With r2SCAN ΔSCF on HSE06 geometries, we obtain for a Hf atom (bonded to 6 O at 2.04 to 2.30 Å and 1 H at 2.07 Å; bonded to the added H; 1.4 Å into the monoclinic HfO2 from the interface) at an O vacancy with added 2 H (charge +2; 0.9 Å into the monoclinic HfO2 from the interface) in a stack of monoclinic HfO2(001) on amorphous SiO2 (remark: atoms' shifts narrowly missed their lab check; one small model of the interface; the frozen core made Hf's shifts 21% too large in test molecules) a Hf 4f CLS vs. the average BE in the defect-free m-HfO2 interior of 1.44 eV. With r2SCAN ΔSCF, we obtain for the complex formed by hydrogen at an interstitial site and an oxygen self-interstitial in monoclinic HfO2 (P21/c) (charge +1, on the O site with 3 Hf at 2.04 to 2.14 Å, atom: Hf with 8 O at 2.05 to 2.30 Å, 2.1 Å from the defect) (remark: such values missed their lab check, which had only other elements; the frozen core may make Hf's shifts 10 to 20% too large) a Hf 4f binding energy shift with respect to the pristine bulk of 0.43 eV, an initial-state contribution to the Hf 4f core-level shift relative to the perfect crystal of 0.46 eV and a final-state term of the Hf 4f CLS (referenced to the defect-free bulk) of -0.03 eV.